First-principles data

surface reaction (CH₃)₂NNH₂* → CH₃N(CH₂)NH₂* + H* over Ir(111) at a Me-amd coverage of 2.5 per nm², 1.61 nm² cell, Me-amd: N,N'-dimethylacetamidinate by r2SCAN+rVV10//rev-vdW-DF2 (remark: the same calculation in rev-vdW-DF2 missed its lab check on clean surfaces' barriers; the clean surface's cell may differ in width) -> ΔETS relative to the clean surface (gas-phase reference for both) 0.84 eV
reaction Ru(dmbd)(CO)₃* → Ru(CH₃C(CH₂)C(CH₂)CH₂)(CO)₃* + H* on Ru(101̄5) precovered with 5.9 NH per nm², 1.69 nm² cell, dmbd: 2,3-dimethylbutadiene by RPBE//rev-vdW-DF2 (remark: the barrier may be far too high, as the path may not begin at the reactant's lowest pose; the layer rearranges into a higher form than its reference, and a lower one may exist; the search may have missed a lower arrangement of the layer; the clean surface was searched harder than the layer; further bonds break past the saddle) -> ΔETS relative to the clean surface (gas-phase reference for both) 1.49 eV